First-principles data

crystal & functional & remark & log10 k∞ (s⁻¹) at 200 °C & log10 k∞ (s⁻¹) at 300 °C & log10 k∞ (s⁻¹) at 400 °C \\
\hline
gas-phase reaction SnCl3(NEt2) → SnCl3(NHEt) + C2H4 & transition-state theory on r2SCAN-D4//PBE0-D3(BJ) & not checked against measurements & -13.0 & -8.3 & -5.1 \\
gas-phase reaction InMe2Et → InHMe2 + C2H4 & transition-state theory on PBE0-D3(BJ) & not checked against measurements & -4.9 & -1.9 & 0.2 \\
gas-phase reaction SnH3I → SnH2 + HI & transition-state theory on CCSD(T)//PBE0-D3(BJ) & not checked against measurements; the saddle lies below the separated products & -5.5 & -2.1 & 0.3 \\
the gas-phase reaction AlH3(NEtMe2) → AlH(NEtMe2) + H2 & transition-state theory on ωB97M(2)//PBE0-D3(BJ) & not checked against measurements & -18.0 & -12.5 & -8.7 \\
gas-phase reaction PH2(SH) → PH + H2S & transition-state theory on PBE0-D3(BJ) & not checked against measurements; the products need a change of spin & -12.9 & -8.2 & -5.0 \\
gas-phase reaction GaMe2(NHtBu) → GaMe2(NH2) + Me2C=CH2 & transition-state theory on r2SCAN-D4//PBE0-D3(BJ) & not checked against measurements & -17.4 & -12.0 & -8.2 \\
the gas-phase reaction Ba(NMe2)2 → BaH(NMe2) + MeN=CH2 & transition-state theory on CCSD(T)//PBE0-D3(BJ) & not checked against measurements; the saddle lies below the separated products & 0.5 & 3.8 & 5.8 \\
the gas-phase reaction TeH(tBu) → Te + isobutane & transition-state theory on PBE0-D3(BJ) & not checked against measurements; the products need a change of spin & -4.3 & -1.2 & 1.0 \\
the gas-phase reaction BMe2(NEt2) → BHMe2 + EtN=CHMe & transition-state theory on ωB97M-V//PBE0-D3(BJ) & not checked against measurements & -12.6 & -8.0 & -4.8 \\
gas-phase reaction W(OMe)5 → WH(OMe)4 + HCHO & transition-state theory on ωB97M-V//PBE0-D3(BJ) & not checked against measurements; the functionals disagree widely & -10.5 & -6.4 & -3.5 \\
gas-phase reaction Zr(MeCp)(NMe2)3 → Zr(MeCp)H(NMe2)2 + MeN=CH2 & transition-state theory on CCSD(T)//PBE0-D3(BJ) & not checked against measurements; the saddle lies below the separated products & -7.5 & -4.0 & -1.5 \\
gas-phase reaction Y(NMe2)3 → YH(NMe2)2 + MeN=CH2 & transition-state theory on CCSD(T)//PBE0-D3(BJ) & not checked against measurements; the saddle lies below the separated products & -1.8 & 1.8 & 4.4 \\
gas-phase reaction SiH3(OPh) → SiH2 + phenol & transition-state theory on PBE0-D3(BJ) & not checked against measurements & -21.1 & -15.0 & -10.7 \\
gas-phase reaction TiCl3(O2CH) → TiHCl3 + CO2 & transition-state theory on ωB97M(2)//PBE0-D3(BJ) & not checked against measurements & -4.0 & -0.9 & 1.2 \\
gas-phase reaction GeH3(CF3) → GeH2 + CHF3 & transition-state theory on r2SCAN-D4//PBE0-D3(BJ) & not checked against measurements & -12.0 & -7.5 & -4.3 \\
gas-phase reaction Ti(tBu)4 → TiH(tBu)3 + Me2C=CH2 & transition-state theory on r2SCAN-D4//PBE0-D3(BJ) & not checked against measurements & -4.6 & -1.5 & 0.7 \\
gas-phase reaction Ti(tBu)Cl3 → TiHCl3 + Me2C=CH2 & transition-state theory on r2SCAN-D4//PBE0-D3(BJ) & not checked against measurements; the saddle lies below the separated products & -2.0 & 0.7 & 2.6 \\
the gas-phase reaction Sb(NMe2)3 → SbH(NMe2)2 + MeN=CH2 & transition-state theory on ωB97M(2)//PBE0-D3(BJ) & not checked against measurements & -14.4 & -9.5 & -6.1 \\
gas-phase reaction Ti(NEtMe)(OMe)3 → Ti(NHMe)(OMe)3 + C2H4 & transition-state theory on ωB97M(2)//PBE0-D3(BJ) & not checked against measurements & -17.7 & -12.3 & -8.4 \\
gas-phase reaction ZrCl3(OiPr) → ZrCl3(OH) + propene & transition-state theory on CCSD(T)//PBE0-D3(BJ) & not checked against measurements & -12.2 & -7.7 & -4.5 \\
gas-phase reaction Si(NMe2)3(NiPr2) → SiH(NMe2)3 + iPrN=CMe2 & transition-state theory on ωB97M(2)//PBE0-D3(BJ) & not checked against measurements & -21.8 & -15.7 & -11.5 \\
the gas-phase reaction Ta(NtBu)(NEt2)3 → Ta(NtBu)H(NEt2)2 + EtN=CHMe & transition-state theory on ωB97M(2)//PBE0-D3(BJ) & not checked against measurements & -6.4 & -3.0 & -0.6 \\
gas-phase reaction NbO(OtBu)3 → NbO(OH)(OtBu)2 + Me2C=CH2 & transition-state theory on r2SCAN-D4//PBE0-D3(BJ) & not checked against measurements & -7.4 & -3.5 & -0.8 \\
gas-phase reaction SeH(OtBu) → Se + tBuOH & transition-state theory on CCSD(T)//PBE0-D3(BJ) & not checked against measurements; the products need a change of spin & -4.8 & -1.6 & 0.6 \\
gas-phase reaction ZnEt2 → ZnHEt + C2H4 & transition-state theory on CCSD(T)//PBE0-D3(BJ) & not checked against measurements & -8.5 & -4.8 & -2.2 \\
the gas-phase reaction InCl2(OEt) → InCl2(OH) + C2H4 & transition-state theory on r2SCAN-D4//PBE0-D3(BJ) & not checked against measurements & -11.3 & -6.9 & -3.8 \\
the gas-phase reaction AlMe2(O2CH) → AlHMe2 + CO2 & transition-state theory on CCSD(T)//PBE0-D3(BJ) & not checked against measurements & -7.5 & -3.8 & -1.2 \\
gas-phase reaction SnMe3(NHiPr) → SnHMe3 + HN=CMe2 & transition-state theory on CCSD(T)//PBE0-D3(BJ) & not checked against measurements & -13.6 & -8.9 & -5.5 \\
gas-phase reaction SiF3(NHEt) → SiHF3 + HN=CHMe & transition-state theory on r2SCAN-D4//PBE0-D3(BJ) & not checked against measurements & -19.1 & -13.5 & -9.6 \\
gas-phase reaction SiH3(NiPr2) → SiH4 + iPrN=CMe2 & transition-state theory on CCSD(T)//PBE0-D3(BJ) & not checked against measurements & -20.2 & -14.4 & -10.3 \\
gas-phase reaction Ti(NiPr2)4 → Ti(NHiPr)(NiPr2)3 + propene & transition-state theory on r2SCAN-D4//PBE0-D3(BJ) & not checked against measurements & -16.4 & -11.2 & -7.4 \\
the gas-phase reaction Y(OMe)3 → YH(OMe)2 + HCHO & transition-state theory on CCSD(T)//PBE0-D3(BJ) & not checked against measurements; the saddle lies below the separated products & -11.2 & -6.1 & -2.5 \\